BaMgGe (space group Cmcm); rev-vdW-DF2; density of states within about 0.4 eV of the Fermi level 0.288 states/eV per atom